amorphous Ga2O3, Ga atom (neighbours O at 1.89, 1.93, 1.94 and 1.99 Å; H at 1.62 Å; nearest metal Ga at 2.78 Å; 1.62 Å from the defect) at an O vacancy holding one H (charge 0; as H on metal; the missing O was bonded to 3 Ga; nearest metals Ga at 1.8 Å, Ga at 2.0 Å, Ga at 2.2 Å, Ga at 3.2 Å and Ga at 3.3 Å) | LAK on r²SCAN geometries (remark: not checked against measurements; a learned potential made the glass; the isotropic part lacks core polarization; this form is never the stable one in HSE06) | ⁶⁹Ga isotropic hyperfine coupling constant 439 MHz | smallest-magnitude principal value of the ⁶⁹Ga hyperfine tensor 423 MHz | principal ⁶⁹Ga hyperfine coupling constant of intermediate magnitude 423 MHz | largest-magnitude principal component of the gallium-69 hyperfine interaction 472 MHz
low-density amorphous InGaZnO₄ (5.24 g/cm³), Ga atom (neighbours O at 1.82, 1.84, 1.87 and 1.88 Å; nearest metal Ga at 3.08 Å; 4.75 Å from the defect) at an O vacancy (charge +1; the missing O was bonded to 1 Ga and 2 Zn; nearest metals Ga at 1.9 Å, Zn at 2.3 Å, Zn at 2.3 Å, Zn at 3.1 Å and In at 3.7 Å) | LAK on r²SCAN geometries (remark: not checked against measurements; a learned potential made the glass; the isotropic part lacks core polarization; this form is never the stable one in HSE06) | ⁶⁹Ga isotropic hyperfine coupling constant 107 MHz | smallest-magnitude principal value of the ⁶⁹Ga hyperfine tensor 102 MHz | principal ⁶⁹Ga hyperfine coupling constant of intermediate magnitude 102 MHz | largest-magnitude principal component of the gallium-69 hyperfine interaction 116 MHz
amorphous Ga-Zn mixed oxide with a molar Ga-to-Zn ratio of 1:1, Ga atom (neighbours O at 1.80, 1.83 and 1.87 Å; nearest metal Zn at 2.65 Å; 1.49 Å from the defect) with the most spin in its sphere at an O vacancy (charge +1; the missing O was bonded to 1 Ga and 2 Zn; nearest metals Ga at 1.5 Å, Zn at 2.1 Å, Zn at 2.2 Å, Ga at 2.9 Å and Ga at 3.2 Å) | HSE06 on r²SCAN geometries (remark: not checked against measurements; a learned potential made the glass; this method's Ga and In couplings were 30 to 70% too small in two measured radicals; the isotropic part lacks core polarization; this form is never the stable one in HSE06) | ⁶⁹Ga isotropic hyperfine coupling constant 1127 MHz | smallest-magnitude principal value of the ⁶⁹Ga hyperfine tensor 1062 MHz | principal ⁶⁹Ga hyperfine coupling constant of intermediate magnitude 1070 MHz | largest-magnitude principal component of the gallium-69 hyperfine interaction 1249 MHz
amorphous Ga-Zn mixed oxide with a molar Ga-to-Zn ratio of 2:1, Ga atom (neighbours O at 1.82, 1.85, 1.89 and 1.96 Å; nearest metal Zn at 2.87 Å; 1.78 Å from the defect) at an O vacancy (charge +1; the missing O was bonded to 3 Ga; nearest metals Ga at 1.6 Å, Ga at 1.8 Å, Ga at 1.9 Å, Ga at 3.3 Å and Zn at 3.5 Å) | LAK on r²SCAN geometries (remark: not checked against measurements; a learned potential made the glass; it may ionize in a larger cell; the isotropic part lacks core polarization; this form is never the stable one in HSE06) | ⁶⁹Ga isotropic hyperfine coupling constant 138 MHz | smallest-magnitude principal value of the ⁶⁹Ga hyperfine tensor 134 MHz | principal ⁶⁹Ga hyperfine coupling constant of intermediate magnitude 135 MHz | largest-magnitude principal component of the gallium-69 hyperfine interaction 145 MHz
amorphous Ga-Zn mixed oxide with a molar Ga-to-Zn ratio of 5:1, Ga atom (neighbours O at 1.85, 1.89 and 1.91 Å; nearest metal Ga at 3.04 Å; 1.89 Å from the defect) with the most spin in its sphere at an O vacancy (charge +1; the missing O was bonded to 2 Ga and 1 Zn; nearest metals Ga at 1.9 Å, Ga at 2.0 Å, Zn at 2.5 Å, Ga at 3.0 Å and Ga at 3.2 Å) | HSE06 on r²SCAN geometries (remark: not checked against measurements; a learned potential made the glass; this method's Ga and In couplings were 30 to 70% too small in two measured radicals; the isotropic part lacks core polarization; this form is never the stable one in HSE06) | ⁶⁹Ga isotropic hyperfine coupling constant 2018 MHz | smallest-magnitude principal value of the ⁶⁹Ga hyperfine tensor 1955 MHz | principal ⁶⁹Ga hyperfine coupling constant of intermediate magnitude 1961 MHz | largest-magnitude principal component of the gallium-69 hyperfine interaction 2137 MHz
amorphous Ga-Zn mixed oxide with a molar Ga-to-Zn ratio of 1:5, metal with the most spin at an O vacancy (charge +1) | DFT-r2SCAN (remark: not checked against measurements; a learned potential made the glass; this method's Ga and In couplings were 30 to 70% too small in two measured radicals; the isotropic part lacks core polarization; such forms are almost never the stable ones; some sites aren't minima in HSE06) | isotropic ⁶⁹Ga hyperfine coupling (mean over 16 sites where that is Ga) 1301 MHz | isotropic ⁶⁹Ga hyperfine coupling (lowest of 16 sites where that is Ga) 454 MHz | isotropic ⁶⁹Ga hyperfine coupling (highest of 16 sites where that is Ga) 2019 MHz | scatter (1σ) of the isotropic ⁶⁹Ga hyperfine coupling (over 16 sites where that is Ga) 511 MHz
amorphous In-Ga-Zn oxide (In:Ga:Zn = 1:3:2), Ga atom (neighbours O at 1.81, 1.83, 1.88 and 1.91 Å; nearest metal Zn at 2.85 Å; 4.44 Å from the defect) at an O vacancy (charge +1; the missing O was bonded to 1 Ga and 3 Zn; nearest metals Zn at 1.4 Å, Ga at 1.6 Å, Ga at 3.2 Å, Zn at 3.2 Å and Ga at 3.6 Å) | HSE06 on r²SCAN geometries (remark: not checked against measurements; a learned potential made the glass; this method's Ga and In couplings were 30 to 70% too small in two measured radicals; the isotropic part lacks core polarization; this form is never the stable one in HSE06) | ⁶⁹Ga isotropic hyperfine coupling constant 20.9 MHz | smallest-magnitude principal value of the ⁶⁹Ga hyperfine tensor 19.3 MHz | principal ⁶⁹Ga hyperfine coupling constant of intermediate magnitude 19.8 MHz | largest-magnitude principal component of the gallium-69 hyperfine interaction 23.5 MHz
a-InGaZnO (In:Ga:Zn = 1:4:1), Ga atom (neighbours O at 1.81, 1.81 and 1.87 Å; nearest metal Ga at 3.14 Å; 1.75 Å from the defect) with the most spin in its sphere at an O vacancy (charge +1; the missing O was bonded to 3 Ga; nearest metals Ga at 1.7 Å, Ga at 2.1 Å, Ga at 2.4 Å, Ga at 3.4 Å and In at 3.6 Å) | HSE06 on r²SCAN geometries (remark: not checked against measurements; a learned potential made the glass; this method's Ga and In couplings were 30 to 70% too small in two measured radicals; the isotropic part lacks core polarization; this form is never the stable one in HSE06) | ⁶⁹Ga isotropic hyperfine coupling constant 1006 MHz | smallest-magnitude principal value of the ⁶⁹Ga hyperfine tensor 953 MHz | principal ⁶⁹Ga hyperfine coupling constant of intermediate magnitude 954 MHz | largest-magnitude principal component of the gallium-69 hyperfine interaction 1113 MHz